We ran DFT (r2SCAN) on cubic Mo1 Sc1 (110) (space group Fd-3m) and found that its workfunction is 3.7 eV.
We ran DFT (r2SCAN) on monoclinic Lu5 Te7 (101) (space group C2/m) and found that its workfunction is 4.0 eV.
We ran DFT (r2SCAN) on hexagonal Al3 Ba1 Ni2 (11-21) (space group P6/mmm) (no spin) and found that its workfunction is 1.9 eV.
When trigonal Al2 Si2 Tb1 (0001) (space group P-3m1) is calculated with DFT (r2SCAN), the workfunction is 4.2 eV.
When tetragonal Ga1 Pt1 Zr4 (310) (space group P4/mcc) is calculated with DFT (r2SCAN), the workfunction is 3.7 eV.
Experiment gives V (Im-3m) a work function of 4.3 eV (bulk). We ran DFT (r2SCAN) on body-centered cubic V (211) and found that its workfunction is 3.9 eV.
We ran DFT (r2SCAN) on the (111) surface of GdTe2 (space group P4/nmm) and found that its workfunction is 4.4 eV.
When half-Heusler CePtBi (100) is calculated with DFT (r2SCAN), the workfunction is 3.8 eV.
When Hg (solid, R-3m) is measured, the work function is 4.43 eV (polycrystal, 173 K). We ran r2SCAN+rVV10 on α-Hg (01-15) (space group R-3m) and found that its workfunction is 4.3 eV.
We ran DFT (r2SCAN) on the (133) surface of Y2Ir5B4 (space group Fmmm) and found that its workfunction is 4.3 eV.
We ran DFT (r2SCAN) on hexagonal La1 Ni2 Rh3 (11-21) (space group P6/mmm) (no spin) and found that its workfunction is 4.2 eV.
We ran r2SCAN+rVV10 on the (11-22) surface of CaAl5 (space group P6/mmm) and found that its workfunction is 4.0 eV.
We ran DFT (r2SCAN) on cubic Nb3 W1 (211) (space group Fm-3m) and found that its workfunction is 3.8 eV.
When the (107) surface of Hf2Ag (space group I4/mmm) is calculated with DFT (r2SCAN), the workfunction is 3.9 eV.
When hexagonal Co3 Fe1 Nb2 (10-12) (space group P6_3/mmc) is calculated with DFT (r2SCAN), the workfunction is 4.2 eV.
We ran DFT (r2SCAN) on hexagonal Er2 Sn4 Zr3 (10-11) (space group P6_3/mcm) and found that its workfunction is 3.7 eV.
We ran DFT (r2SCAN) on cubic Fe1 Ni2 O4 (100) (space group Fd-3m) and found that its workfunction is 5.6 eV.
When cubic Nb3 Pt1 (110) (space group Fm-3m) is calculated with DFT (r2SCAN), the workfunction is 4.5 eV.
We ran r2SCAN+rVV10 on the (100) surface of Y4SiS3 (space group I4/mmm) and found that its workfunction is 2.8 eV.
When orthorhombic Pt1 Sc1 Si2 (113) (space group Pnma) is calculated with DFT (r2SCAN), the workfunction is 4.3 eV.
We ran DFT (r2SCAN) on cubic Mg3 Ni2 Ti1 (100) (space group Fd-3m) (no spin) and found that its workfunction is 3.6 eV.
When the (10-6) surface of Ag8In3 (space group P21/m) is calculated with DFT (r2SCAN), the workfunction is 4.3 eV.
When rhombohedral Au7 Ba12 Sr1 (11-20) (space group R-3) is calculated with DFT (r2SCAN), the workfunction is 2.3 eV.
We ran DFT (r2SCAN) on rhombohedral Ir3 O8 Sr2 (0001) (space group R-3m) and found that its workfunction is 1.9 eV.